Computed values

| crystal | symmetry | system | theory | remark | result |
|---|---|---|---|---|---|
| GaSb | F-43m | under a constant hydrostatic pressure of 4 GPa, in tension along [111], other stresses relaxed, stress and strain counted from the hydrostatic state | GGA-PBEsol | - | tensile stress (true) at 1% extension 1.08 GPa; tensile stress (true) at 2.5% extension 2.66 GPa; tensile stress (true) at 5% extension 5.21 GPa; tensile stress (true) at 7.5% extension 7.54 GPa; tensile stress (true) at 10% extension 9.59 GPa; tensile stress (true) at 12.5% extension 11.3 GPa |
| HfZrO4 (HZO) | Pc, #7 | W_Hf–V_O, polar orthorhombic phase, Hf and Zr in alternate (001) planes, charge 0, spin 1, on the O site with 2 Hf and 2 Zr at a mean 2.19 Å, about C1 symmetry | r2SCAN on HSE06 geometries | - | spin population summed over all Hf atoms 0.01 electrons; spin population summed over all O atoms 0.39 electrons; spin population summed over all W atoms 1.56 electrons; spin population summed over all Zr atoms 0.03 electrons |
| Al0.67Sc0.33N in the NaCl (B1) structure containing 4.17% magnesium and 4.17% titanium on the metal sites | - | zero stress, one Al28Sc16Ti2Mg2N48 special quasirandom structure (SQS) | r2SCAN+rVV10 | the same calculation in HSE06 missed its lab check | calculated energy gap (counting any defect levels) 1.37 eV |
| bond-breaking step that turns adsorbed Ru(C2H5)F4 into adsorbed Ru(C2H4)F4 plus hydrogen adatom on Al/Ru-terminated RuAl(110) | - | - | RPBE//rev-vdW-DF2 | this method puts whole depositions too far uphill | reaction energy relative to isolated adsorbed species, without coadsorbate interactions -0.22 eV |
| surface reaction CHCCHCHO_ads → CHCHCCH_ads + O_ads on single-crystal Pt(111) | - | - | rev-vdW-DF2 | this method missed its lab check | activation barrier relative to the adsorbed reactant 1.61 eV |
| SiH3Cl(ads) → SiH3(ads) + Cl(ads) on RhSi(011) (MnP structure, b < a < c), Si termination, Si precoverage 12.6 nm⁻² | - | simulation cell of 1.58 nm² in the surface plane | r2SCAN+rVV10//rev-vdW-DF2 | the same calculation in rev-vdW-DF2 missed its lab check on clean surfaces' barriers; the surface itself rearranges; the search may have missed a lower arrangement of the layer | reverse activation energy relative to the separately adsorbed products 1.34 eV |
| unmodified nickel (111) | - | ordered monolayer of the thiol C11H22S (R-SH → RS* + ½ H2, R = undec-10-enyl), surface density 4.81 molecules per nm², 1 in each cell | rev-vdW-DF2 | not checked against measurements; uncertain by about 0.2 μB | Δμ_spin of the ferromagnetic slab (coated − uncoated) -0.5 μB per molecule |
| single sodium adatom supported on monolayer HfS2 in the 1T phase | - | - | r2SCAN+rVV10 | may depend on the cell and k-mesh | nearest-neighbor S distance at the lowest-energy site 2.74 Å; h_ad at the global-minimum site (zero at the clean surface's outermost atom) 1.76 Å; net Bader charge at the lowest-energy adsorption site 0.91 e; adatom local spin magnetic moment, magnitude, by Hirshfeld analysis at the energetically most favorable site 0.00 μB |
| the aqueous cleavage of the Si-O bond of Si(OH)2F-OH by water | - | 3 further explicit waters, in pure water, an alternative to the lowest path found, associative path | ωB97M-V/C-PCM//B3LYP-D4 | this method missed its lab check; a structure keeps a stray imaginary mode | ΔG‡(25 °C, largest rise from reactants or any earlier minimum) 70.5 kJ mol⁻¹ |
| interstitial F at the coincidence interface of tetragonal MoSi2(110) with N-terminated wurtzite AlN(000-1) | - | areal solute density 1/0.71 nm⁻², commensurate 4:9 surface cells, θ = 0.1°, ε(AlN) = -2.8%, -3.1% | GGA-PBEsol | not checked against measurements; an idealized interface, with no sites tried inside the AlN | E_seg at the most stable site, relative to a bulk MoSi2 interstitial site (negative = bound) -5.57 eV |
| germanium interstitial in amorphous La2O3 | - | lowest-energy site per supercell, averaged over supercells | r²SCAN | not checked against measurements; a learned potential made the glass | (+4/+2) level relative to the valence band maximum 1.61 eV |
| zinc-blende indium phosphide | - | In_P, charge -1, spin 1/2, about Cs symmetry, nucleus: P with 4 In at 2.56 to 2.57 Å, 4.26 Å from the atom with the most spin, mean of 2 alike | DD-PBE0 on HSE06 geometries | the isotropic part lacks core polarization | isotropic ³¹P hyperfine coupling constant 77.7 MHz; ³¹P anisotropic hyperfine coupling constant b (A∥ = a + 2b) 20.3 MHz |
| near-interface V_As in a pseudomorphic Al0.25Ga0.75As/GaAs(001) heterostructure | - | depth 0.7 Å in GaAs from interface 1, 4 Ga nearest neighbours | HSE | one site in one model; this method missed its lab check | isotropic hyperfine coupling constant A_iso of the 69Ga nucleus with the most spin density, charge state +2 227.1 MHz |
| flat-held layered hexagonal AlN containing As substituents on 4.17% of anion sites | - | relaxed lattice, Al48N46As2 simulation cell | r2SCAN+rVV10 | - | mean Bader net atomic charge on aluminum 2.52 e; mean Bader net atomic charge on nitrogen -2.52 e; mean Bader net atomic charge on arsenic -2.35 e |
| the reaction Ru(EtCp)(dmpd)* → Ru(CH3C(CH2)CHC(CH2)CH2)(EtCp)* + H* on Ru(10-15) precovered with 5.9 NH per nm² | - | 1.69 nm² cell, dmpd: 2,4-dimethylpentadienyl | r2SCAN+rVV10//rev-vdW-DF2 | the same calculation in rev-vdW-DF2 missed its lab check on clean surfaces' barriers; the barrier may be far too high, as the path may not begin at the reactant's lowest pose; the layer rearranges into a higher form than its reference, and a lower one may exist; the search may have missed a lower arrangement of the layer | energy of the activated complex relative to the reactant in the gas phase -1.04 eV |
| NiSi(010) surface step SiCl2I(ad) → SiCl2(ad) + I(ad) (Ni/Si-terminated, cell edges b < a < c) | - | - | harmonic transition-state theory on rev-vdW-DF2 | this method missed its lab check on barriers | decadic logarithm of the forward rate coefficient in s⁻¹ at 200 °C 12.0; decadic logarithm of the forward rate coefficient in s⁻¹ at 300 °C 12.2; decadic logarithm of the forward rate coefficient in s⁻¹ at 400 °C 12.3; log₁₀(k_−1/s⁻¹), reverse step, per site with θ = 1 for each reacting adsorbate, T = 300 °C 5.1 |
| CHC(CF3)(O)O/Ir(100) adsorption system | - | - | r2SCAN+rVV10//rev-vdW-DF2 | the same calculation in rev-vdW-DF2 missed its lab check | formation energy relative to CH4(g), H2O(g), HF(g) and H2(g) 5.13 eV |
| individual S atom on the (0001) surface of Re | - | - | r2SCAN+rVV10 | this method missed its lab check on barriers | hopping barrier along the easiest diffusion direction 0.519 eV |
| isolated Ti adatom on Cu(110) under 1.5% biaxial compressive strain | - | - | GGA-PBEsol | not checked against measurements | hopping barrier along the easiest diffusion direction 0.130 eV; activation energy for surface diffusion by hopping, second-lowest-barrier direction 1.734 eV; activation barrier for atomic exchange between the adatom and the surface layer 0.134 eV |
| the aqueous cleavage of the Si-Si bond of Si(NH2)3-SiH3 (a cluster model of silicon-rich nitride) by F⁻ | - | 3 further explicit waters, etchant at 1 mol/L, associative path | DLPNO-CCSD(T)/CBS//B3LYP-D4 plus ωB97M-V/SMD solvation | this method missed its lab check | Gibbs energy ΔG of the post-reactive complex relative to the reactants at infinite separation (25 °C) -65.8 kJ mol⁻¹ |
| amorphous InGaO_x (In/Ga = 3/1) | - | O atom (bonded to 1 In and 2 Ga at 1.84 to 2.15 Å), defect-free, melt-quenched sample 5 | LAK on r2SCAN geometries | such values missed their lab check; a learned potential made the glass | C_Q (e²qQ/h) of ¹⁷O 4.63 MHz |
| Mo(110) (clean) | - | band of the C-H stretch of CH bonded to two C and Co (the lower in wavenumber of 2 such; 2 modes per cell) at the reacting site after the step CoCp(CO)2 → Co(C5H5)(CO)* + CO*, lateral cell size 1.1 nm² | GGA-PBEsol | not checked against measurements; the product may have lower forms | infrared intensity per cell for polarization perpendicular to the surface 0.0 km/mol |
| α-quartz silica | P3221, #154 | Pb_Si, charge -1, spin 1/2, about C1 symmetry, nucleus: O with 1 Si at 1.58 Å and 1 Pb at 2.13 Å, 2.13 Å from the atom with the most spin | HSE | - | oxygen-17 hyperfine interaction tensor eigenvalue closest to zero -86.3 MHz; ¹⁷O HFC principal value A_ii (second largest in magnitude) -86.5 MHz; largest-magnitude principal value of the ¹⁷O hyperfine tensor -178 MHz; core correction A_1c to the ¹⁷O Fermi-contact hyperfine coupling 24.4 MHz |
| an extra Rh atom in amorphous TiSi2O6 | - | charge +3, Fermi level at mid-gap, mean over cells' lowest sites | HSE06 on r2SCAN geometries | not checked against measurements; a learned potential made the glass | solution energy relative to a free Rh atom -1.68 eV |
| amorphous In-Zn oxide (In:Zn = 1:2) | - | Zn atom (bonded to 4 O at 2.03 to 2.06 Å), defect-free, quenched sample 7 | LAK on r2SCAN geometries | such values missed their lab check; a learned potential made the glass | nuclear quadrupole coupling constant C_Q of ⁶⁷Zn 31.6 MHz |
| bare θ-TaN(0001), Ta termination | - | ordered monolayer of the phosphonic acid C18H39O3P (R-PO(OH)2 → RPO3H* + ½ H2, R = octadecyl), surface density 3.36 molecules per nm², 1 in each cell | optB88-vdW on rev-vdW-DF2 geometries | not checked against measurements; noisy by about 0.05 eV | substrate work function before coating 5.26 eV |
| amorphous GaZnO_x (Ga/Zn = 2/1) | - | Ga atom (bonded to 4 O; 3.88 Å from the defect) at an O vacancy holding two H (charge +2; as one H on metal and a hydroxyl; the missing O was bonded to 2 Ga and 1 Zn; nearest metals Zn at 1.7 Å, Ga at 1.8 Å, Ga at 3.1 Å, Ga at 3.3 Å and Ga at 3.3 Å) | LAK on r2SCAN geometries | such values missed their lab check; a learned potential made the glass; includes a lasting rearrangement of the glass | ⁷¹Ga QCC (C_Q) 12.8 MHz |
| hydroxyl-covered β-Ga2O3(010) surface bearing 5.8 terminal and 5.8 bridging OH groups nm⁻² | - | reaction O-H* + GaBr3 → O-GaBr2* + HBr (first ligand exchange), 1.37 nm² slab cell | rev-vdW-DF2//r2SCAN+rVV10 | not checked against measurements | adsorption energy before reaction (negative if bound) -1.55 eV; overall reaction energy, from separated reactants to separated products -0.38 eV; overall reaction energy at the best site found, separated reactants to separated products -0.88 eV; product-complex energy relative to the separated reactants (products adsorbed, not yet desorbed) -0.75 eV; energy needed to release the adsorbed product into the gas phase 0.37 eV |
| amorphous GaZnO_x (Ga/Zn = 5/1) | - | O atom (bonded to 3 Ga; 2.38 Å from the defect) at interstitial H (charge -1; as H on metal; nearest metals Ga at 1.7 Å, Ga at 1.9 Å, Ga at 2.7 Å, Ga at 3.3 Å and Ga at 3.4 Å) | r²SCAN | such values missed their lab check; a learned potential made the glass; usually not the lowest form at this charge | C_Q (e²qQ/h) of ¹⁷O 5.55 MHz; asymmetry parameter of the nuclear quadrupole interaction 0.43 |
| Si_2O≡Si dangling bond near the Si(001)/SiO2 interface | - | 1.2 Å into the Si from interface 1, total charge 0, reaction: Si-H + HCl → Si-Cl + H2 | r2SCAN + harmonic transition-state theory | one path at one site in one model; the reactants have a lower arrangement; only H's modes are counted; no tunnelling; not checked against measurements | ratio of forward rate constants for H and D, k_f(H)/k_f(D), at 125 °C 1.7; ratio of forward rate constants for H and D, k_f(H)/k_f(D), at 400 °C 1.5 |
| single chromium adatom supported on monolayer SnS2 in the 1T phase | - | - | transition-state theory on PBEsol with r2SCAN+rVV10's prefactor | the same calculation in r2SCAN+rVV10 missed its lab check on barriers; a closer site of lower spin may have been missed; the program warned about an electronic state | rate constant k_hop(25 °C) per path, easiest direction 1.8e-09 s⁻¹; rate constant k_hop(100 °C) per path, easiest direction 4.4e-05 s⁻¹; rate constant k_hop(250 °C) per path, easiest direction 4.4 s⁻¹; rate constant k_hop(400 °C) per path, easiest direction 2700 s⁻¹ |
| cadmoselite (cadmium selenide) | - | Pd_i | HSE | a lower state may be missing; a further charge may be stable; this method missed its lab check | upper limit of the stable charge-state range 1 e; q_min (lowest stable charge state) 0.00 e |